| Compound | Space group | Functional | Result |
|---|---|---|---|
| CuAgAu2 | P4/mmm | DFT (r2SCAN) | states at the Fermi level per eV per atom of its element (Cu 3d) 0.081; states at the Fermi level per eV per atom of its element (Ag 4d) 0.046; states at the Fermi level per eV per atom of its element (Au 5d) 0.087 |
| MnPd14Sn | P4/mmm | DFT (r2SCAN) | states at the Fermi level per eV per atom of its element (Mn 3d) 0.10; states at the Fermi level per eV per atom of its element (Pd 4d) 1.02; states at the Fermi level per eV per atom of its element (Sn 5s) 0.096; states at the Fermi level per eV per atom of its element (Sn 5p) 0.28 |
| Pt3RhSe8 | R-3m | r²SCAN+rVV10 | states at the Fermi level per eV per atom of its element (Pt 5d) 0.13; states at the Fermi level per eV per atom of its element (Rh 4d) 0.46; states at the Fermi level per eV per atom of its element (Se 4p) 0.35 |
| Ba2AgGeSi2 | Fmmm | DFT (r2SCAN) | states at the Fermi level per eV per atom of its element (Ba 5d) 0.25; states at the Fermi level per eV per atom of its element (Ag 4d) 0.013; states at the Fermi level per eV per atom of its element (Ge 4s) 0.011; states at the Fermi level per eV per atom of its element (Ge 4p) 0.075; states at the Fermi level per eV per atom of its element (Si 3p) 0.15 |
| Ba2Sn7 | R-3m | DFT (r2SCAN) | states at the Fermi level per eV per atom of its element (Ba 5d) 0.51; states at the Fermi level per eV per atom of its element (Sn 5s) 0.11; states at the Fermi level per eV per atom of its element (Sn 5p) 0.45 |
| YCo2Al10 | Cmcm | DFT (r2SCAN) | states at the Fermi level per eV per atom of its element (Y 4d) 0.67; states at the Fermi level per eV per atom of its element (Co 3d) 0.49; states at the Fermi level per eV per atom of its element (Al 3p) 0.17 |
| Pd5GaTe | P4/mmm | DFT (r2SCAN) | states at the Fermi level per eV per atom of its element (Pd 4d) 0.36; states at the Fermi level per eV per atom of its element (Ga 4s) 0.031; states at the Fermi level per eV per atom of its element (Ga 4p) 0.43; states at the Fermi level per eV per atom of its element (Te 5s) 0.10; states at the Fermi level per eV per atom of its element (Te 5p) 0.56 |
| Sc2HfAs2 | P4/mbm | DFT (r2SCAN) | states at the Fermi level per eV per atom of its element (Sc 3d) 0.55; states at the Fermi level per eV per atom of its element (Hf 5d) 0.89; states at the Fermi level per eV per atom of its element (As 4s) 0.005; states at the Fermi level per eV per atom of its element (As 4p) 0.057 |
| MnPd4Au | Cmmm | DFT (r2SCAN) | states at the Fermi level per eV per atom of its element (Mn 3d) 0.12; states at the Fermi level per eV per atom of its element (Pd 4d) 0.66; states at the Fermi level per eV per atom of its element (Au 5d) 0.16 |
| La3Ga11 | Immm | DFT (r2SCAN) | states at the Fermi level per eV per atom of its element (La 5d) 0.31; states at the Fermi level per eV per atom of its element (La 4f) 0.11; states at the Fermi level per eV per atom of its element (Ga 4s) 0.053; states at the Fermi level per eV per atom of its element (Ga 4p) 0.16 |
| RuRh4Al5 | P4/mmm | DFT (r2SCAN) | states at the Fermi level per eV per atom of its element (Ru 4d) 0.59; states at the Fermi level per eV per atom of its element (Rh 4d) 0.26; states at the Fermi level per eV per atom of its element (Al 3p) 0.093 |
| Hg2Tl6Sb | P-62m | DFT (r2SCAN) | states at the Fermi level per eV per atom of its element (Hg 5d) 0.009; states at the Fermi level per eV per atom of its element (Tl 6s) 0.040; states at the Fermi level per eV per atom of its element (Tl 6p) 0.28; states at the Fermi level per eV per atom of its element (Sb 5s) 0.015; states at the Fermi level per eV per atom of its element (Sb 5p) 0.18 |
| Y3ZnIn2 | P4/mmm | DFT (r2SCAN) | states at the Fermi level per eV per atom of its element (Y 4d) 0.84; states at the Fermi level per eV per atom of its element (Zn 3d) 0.015; states at the Fermi level per eV per atom of its element (In 5s) 0.035; states at the Fermi level per eV per atom of its element (In 5p) 0.18 |
| NbNi6Zn | P4/mmm | DFT (r2SCAN) | states at the Fermi level per eV per atom of its element (Nb 4d) 0.21; states at the Fermi level per eV per atom of its element (Ni 3d) 0.60; states at the Fermi level per eV per atom of its element (Zn 3d) 0.008 |
| CuNi3Sn2S8 | Imm2 | DFT (r2SCAN) | states at the Fermi level per eV per atom of its element (Cu 3d) 0.53; states at the Fermi level per eV per atom of its element (Ni 3d) 0.68; states at the Fermi level per eV per atom of its element (Sn 5s) 0.025; states at the Fermi level per eV per atom of its element (Sn 5p) 0.034; states at the Fermi level per eV per atom of its element (S 3p) 0.37 |
| Nb2CrRu | Fm-3m | DFT (r2SCAN) | states at the Fermi level per eV per atom of its element (Nb 4d) 0.25; states at the Fermi level per eV per atom of its element (Cr 3d) 0.54; states at the Fermi level per eV per atom of its element (Ru 4d) 0.19 |